Simulation summary

VCo7 (Fm-3m) by PBEsol (remark: doubtful) => DOS within ~0.4 eV of E_F 1.244 states/eV per atom, spin polarisation near the Fermi level -33.53 %, largest on-site spin moment 1.599 Bohr magnetons
Pt-Zn-Sn compound Pt9ZnSn2 (P4/mmm) by HSE06 => DOS within ~0.4 eV of E_F 0.435 states/eV per atom
Ti-Sc-Al compound Ti9ScAl26 (I4/mmm) by HSE12s => DOS within ~0.4 eV of E_F 0.406 states/eV per atom
CeNi9Si2 (cerium nickel silicide) (I4_1/amd), neutral Ni monovacancy (VNi) (12-fold site), periodic cell with 24 atoms by r2SCAN+rVV10 => DOS within ~0.4 eV of E_F 1.120 states/eV per atom
ordered ScAs0.25Sb0.75 (Cmmm), neutral H interstitial (H_i), periodic cell with 32 atoms by r2SCAN (remark: doubtful: the average over energy may be far from the value at the Fermi level itself, and can even change the other way) => DOS within ~0.4 eV of E_F 0.182 states/eV per atom
Ca-Ag-Al compound Ca3Ag4Al7 (P-1) by LDA => DOS within ~0.4 eV of E_F 0.388 states/eV per atom
Rh-Sn compound Rh3Sn (Pm-3m), Zn-for-Sn substitution (ZnSn), 1 out of 8 by r2SCAN => DOS within ~0.4 eV of E_F 0.982 states/eV per atom
Mg-La-In compound MgLa12In3 (P4/mmm) by rMGGAC => DOS within ~0.4 eV of E_F 1.223 states/eV per atom
Nb5Si3 (niobium silicide) (Fmmm), vanadium-for-Nb substitution (4-fold site), 1 out of 20 by r2SCAN+SOC => DOS within ~0.4 eV of E_F 0.408 states/eV per atom
Hf6NO (R-3) by r2SCAN+SOC => DOS within ~0.4 eV of E_F 0.479 states/eV per atom
Y-Ni-Al compound Y3NiAl3 (P-1), neutral interstitial Ni (Ni_i), periodic cell with 28 atoms by vdW-DF-C09 => DOS within ~0.4 eV of E_F 0.860 states/eV per atom
La-Cu-Ga compound LaCuGa (P31m) by vdW-DF3-opt1 => DOS within ~0.4 eV of E_F 0.611 states/eV per atom